First-principles data

Task: estimate the HSE06 ΔSCF on r2SCAN geometries result for a metal with a share of the trapped electrons at interstitial H (charge -1; with two electrons trapped on metals) in amorphous In-Zn oxide (In:Zn = 1:3) (remark: not checked against measurements; a learned potential made the glass; most sites may ionize in a larger cell; some sites include a lasting rearrangement of the glass; most sites are probably less stable than at charge +1).
Answer: scatter (1σ) of the core-level Zn 2p binding-energy shift (over 20 sites where that is Zn) 0.34 eV

Q: What does r2SCAN ΔSCF give for the metal atom (of those within 4 Å) whose 1s level changes most at an O vacancy (charge +2) in a-InGaZnO4 at a low density of 4.75 g/cm³ (remark: not checked against measurements; a learned potential made the glass; some sites include a lasting rearrangement of the glass)?
A: The scatter (1σ) of the core-level Zn 2p binding-energy shift (over 14 sites where that is Zn) is 0.50 eV.

Q: What does r2SCAN ΔSCF give for the nearest metal to an H on metal at interstitial H (charge -1) in In-Ga-Zn oxide (amorphous, 1:1:4 metal atomic ratio) (remark: not checked against measurements; a learned potential made the glass; some sites include a lasting rearrangement of the glass; most sites probably have a lower form)?
A: The scatter (1σ) of the core-level Zn 2p binding-energy shift (over 17 sites where that is Zn) is 0.19 eV.